Simulation summary

Q: What does r2SCAN+rVV10 give for a gain peak (mostly the symmetric Ge-H stretch of GeH3 bonded to Ge) in the infrared difference spectrum (after less before, reacting groups only, field normal to the surface, 20 cm-1 line width) of the step GeH4(g) → GeH3* + H* (at neighbouring atoms of two dimers in one row (bare Si and bare Ge)) on clean Si(001)-2×1 (2.4 nm² cell) (remark: not checked against measurements; the product may have lower forms)?
A: The ΔIIR gained per cell (equal-height single line) is 32 km/mol.